Calculated properties

DFT-r2SCAN predicts that an O atom (bonded to 2 Ga and 1 Zn; 3.11 Å from the defect) at interstitial H (charge +1; as a hydroxyl; nearest metals Ga at 2.4 Å, In at 2.6 Å, Zn at 3.2 Å, Zn at 3.4 Å and Ga at 3.8 Å) in underdense amorphous InGaZnO4 of density 5.24 g/cm³ (remark: not checked against measurements; a learned potential made the glass; the structure isn't a minimum in HSE06; without the cell's charged background, about 0.2 eV higher per unit of positive charge; with the core hole its sign may differ) has an initial-state O 1s core-level shift (CLS) from the mean O binding energy in the defect-free film of 0.03 eV and an initial-state ΔBE(O 1s) vs. the same atom without the defect of -0.10 eV.